the cleavage of Al(C2H5)3Cl* into Al(C2H5)3* and Cl* on the Al/Cu-terminated (101) surface of θ-phase CuAl2 was studied in harmonic transition-state theory on RPBE//rev-vdW-DF2 (remark: only an estimate, as no saddle converged), where its log10 of the forward rate constant in s⁻¹ at 200 °C equals 9.8, its log10 of the forward rate constant in s⁻¹ at 300 °C equals 10.3, its log10 of the forward rate constant in s⁻¹ at 400 °C equals 10.6 and its log10(k_rev/s⁻¹) at 300 °C, per site at unit coverages equals 9.2.
Within r2SCAN+rVV10//rev-vdW-DF2, the reaction Ru(CH2CHCHCH2)(PhEt)* → Ru(CH2CHCHCH2)* + PhEt* on Ru(10-15) precovered with 1.2 PhEt per nm² (1.69 nm² cell, PhEt: ethylbenzene) (remark: the same calculation in rev-vdW-DF2 missed its lab check on clean surfaces' barriers; an adsorbate's ring lies on the surface, and has nearly left its metal; the barrier may be too high, as the path starts above the reactants' lowest state; the saddle has no imaginary mode on a rigid slab) is found to have a reaction barrier measured from the adsorbed reactant of 1.08 eV.
the Re_2 cluster on a 1T-PtSe2 monolayer (lowest in energy among the flat-lying isomers) was studied in r2SCAN+rVV10, where its closest Re···Re contact within the cluster equals 2.12 Å, its shortest bond length to surface Se equals 2.43 Å, its Q_Bader of the cluster equals 0.60 e, its net spin magnetization of the cluster by Hirshfeld partitioning equals 0.6 μ_B and its E_adh (vs. isolated cluster at its as-adsorbed geometry, positive if bound) equals 2.97 eV.
An O atom (bonded to 1 Ga and 2 Zn at 1.84 to 1.96 Å) in amorphous ternary oxide containing gallium and zinc in a mole ratio of 1 to 5 (melt-quench model no. 5, without defects) was studied in r2SCAN with semicore states (remark: such values missed their lab check; a learned potential made the glass), where its nuclear quadrupole coupling constant C_Q of ¹⁷O equals 4.06 MHz.
Within harmonic transition-state theory on optB88-vdW//rev-vdW-DF2, the reaction Mo(N(CH3)2)4* → Mo(CH3NCH2)(N(CH3)2)3* + H* on Mo(321) precovered with 10.8 H per nm² (slab cell with a surface area of 1.67 nm²) (remark: the same calculation in rev-vdW-DF2 missed its lab check on clean surfaces' barriers; the barrier may be too low, as DFT didn't follow the whole path; may be too fast, as any rise to the separated fragments isn't counted) is found to have a log10 of the forward rate constant in s⁻¹ at 200 °C of 7.7, a log10 of the forward rate constant in s⁻¹ at 300 °C of 8.5, a log10 of the forward rate constant in s⁻¹ at 400 °C of 9.1 and a common logarithm of the reaction probability per surface collision from the gas phase at 300 °C, layer blocking not included of 0.0.
Within HISS, a complex of one oxygen vacancy and 2 fluorine atoms near the interface of amorphous SiO2 on single-layer MoS2 (d_int = 1.8 Å (in a-SiO2, from interface #1)) (remark: one site in one model; shallow levels aren't counted) is found to have a charge state stable throughout the bandgap of single-layer MoS2 of 0.00 e.
Within harmonic transition-state theory on r2SCAN+rVV10//rev-vdW-DF2, the reaction AlI3* → AlI2* + I* on Al/Sc-terminated Al3Sc(111) precovered with 2.5 (MeCp) per nm² (slab cell with a surface area of 2.03 nm²) (remark: the same calculation in rev-vdW-DF2 missed its lab check on clean surfaces' barriers; the surface itself rearranges; it may split as it lands; may include a further rebuilding of the surface; may be too fast, as any rise to the separated fragments isn't counted) is found to have a log10 of the forward rate constant in s⁻¹ at 200 °C of 11.2, a log10 of the forward rate constant in s⁻¹ at 300 °C of 11.3 and a log10 of the forward rate constant in s⁻¹ at 400 °C of 11.5.
CH3O adsorbed on Ir(111) with a precoverage of 7.8 CO nm⁻² (slab cell with a surface area of 1.03 nm²) was studied in RPBE//rev-vdW-DF2 (remark: the same calculation in rev-vdW-DF2 missed its lab check on clean surfaces; the layer rearranges into a higher form than its reference, and a lower one may exist), where its energy of formation from CH4(g), H2O(g) and H2(g) equals 2.47 eV and its change in E_ads with respect to the pristine surface (positive = less strongly bound) equals 0.49 eV.
Hf–O bond rupture upon HF2⁻ attack on the Hf-silicate model compound HfF3-OSi(OH)3 in aqueous media (plus 3 explicit H2O, etchant conc. 1 M, route beginning with attachment of the incoming group to the metal) was studied in ωB97M-V/SMD//B3LYP-D4 (remark: this method missed its lab check; includes the metal's uptake of water; the metal may hold too few waters; forms with a further bridge, which can be much lower, were left out), where its Gibbs free energy of the fourth transition state (Hf-O bond cleavage) relative to the separated reactants at 25 °C equals -114.1 kJ mol⁻¹.
Within r2SCAN on HSE06 geometries, a Pt-on-Hf substitution (PtHf) in ZrHfO4 [Pc] (polar orthorhombic phase, Hf and Zr in alternate (001) planes, charge -3, spin 1/2, about C1 symmetry, nucleus: O with 2 Zr at 2.05 to 2.19 Å and 1 Hf at 2.15 Å, 2.64 Å from the atom with the most spin) (remark: this charge is never the stable one; in a test radical the isotropic part was over 25% off the all-electron value) is found to have an isotropic hyperfine interaction with the oxygen-17 nucleus of -42.3 MHz and a uniaxial hyperfine constant b of the oxygen-17 nucleus (A∥ = a + 2b) of -14.7 MHz.
Within r²SCAN, (100) cleavage through a layer of substitutional O on N sites in cubic TiN [Fm-3m] (2.79 O/nm² (1 per 4 in-plane primitive cells), charge-neutral cell, cleaved between planes 2.12 Å apart, Ti and N in the outermost layer of both faces) is found to have a tensile stress across the cleavage plane when rigidly opened by 2.2 Å of 2.44 GPa.
Within RPBE//r2SCAN+rVV10, the etch step CHF3(g) → CHF2 (on 1 O and 1 Ti) + F (on 1 Ti) (CHF3 breaking its C-F bond) on bare (110) surface of rutile TiO2 (1.15 nm² slab cell) (remark: not checked against measurements; sensitive to the slab's thickness) is found to have an E_ads of the reactant prior to reaction (more negative = stronger binding) of 0.21 eV and a reaction energy from the separated reactants to the product of -0.74 eV.
A Ga atom (bonded to 4 O; 3.79 Å from the defect) at an O vacancy holding one H (charge -1; as H on metal; the missing O was bonded to 2 Ga and 1 Zn; nearest metals Ga at 1.5 Å, Ga at 1.6 Å, Zn at 2.0 Å, Ga at 3.5 Å and Zn at 3.5 Å) in amorphous In-Ga-Zn oxide (In:Ga:Zn = 1:3:2) was studied in r²SCAN (remark: not checked against measurements; a learned potential made the glass; metals trap two of the electrons, and in HSE06 such forms are almost never as stable as charge +1; without the cell's charged background, about 0.2 eV higher per unit of positive charge; with the core hole its sign may differ), where its initial-state chemical shift of the Ga 1s binding energy from its mean in the defect-free film equals 0.04 eV and its Ga 1s binding energy shift in the initial-state approximation, relative to the same atom without the defect equals -0.03 eV.
Within HISS, N on O's site next to a vacancy of Ga in beta-Ga2O3 [C2/m] (on the Ga site with 4 O neighbours at a mean 1.84 Å and the O site with 3 Ga neighbours at a mean 1.91 Å, net spin 1 μB at charge +3 and 0 μB at charge +2, in a metastable form at charge +2) (remark: one charge is never the lowest (negative U); the same atoms are lower as another defect; it has rearranged away from the named sites; the host also self-traps holes; such barriers missed their lab check, and real ones can be far lower) is found to have a classical hole capture barrier at charge +2 from the configuration coordinate diagram of 0.05 eV and an activation barrier for capture of a hole at charge +2, Marcus model of 0.03 eV.
Within r²SCAN, 4H-SiC (P63mc) with Pb on 2.78% of the C sites (1.3×10²¹ cm⁻³) (periodic array of neutral dopants, site beside 4 Si (hexagonal), at the undoped r2SCAN lattice, site symmetry 3m, no spin-orbit coupling) (remark: not checked against measurements; another form is close in energy, and other methods may prefer it) is found to have a computed ε̄ − E_V of the second-lowest in-gap impurity band of 1.05 eV, a computed lower band edge of the next-to-lowest impurity band in the gap, above E_V of 0.83 eV, a computed top of the second-lowest impurity-state band lying in the gap relative to the valence band maximum of 1.76 eV, an occupancy of the second-lowest band of impurity states in the forbidden gap of 100 %, a Pb-projected weight of the second-lowest impurity band within the bandgap of 31 % and a localization on the atoms neighbouring Pb of the second-lowest in-gap impurity band of 21 %.
Within HSE06 ΔSCF on r2SCAN geometries, an amorphous ternary oxide containing indium and zinc in a mole ratio of 5 to 1 (melt-quench model no. 7, without defects) (remark: such values missed their lab check; a learned potential made the glass) is found to have a shift of the mean ΔBE (O 1s − In 3d) from its value in crystalline In2O3 of -0.14 eV and a shift of the mean ΔBE (O 1s − Zn 2p) from its value in crystalline ZnO of -0.51 eV.